{"compound": "Sn₃InMg₄Sr₂", "space_group": "P-4m2, no. 115", "method": "r2SCAN meta-GGA", "worst-axis resistivity scaling figure of merit ρ0 × λ [×10⁻¹⁶ Ω m²]": 418}
{"compound": "Li4CuPu3S8", "space_group": "R-3m", "method": "r2SCAN meta-GGA", "worst-axis resistivity scaling figure of merit ρ0 × λ [×10⁻¹⁶ Ω m²]": 111, "transport spin polarization Pt [%]": 100}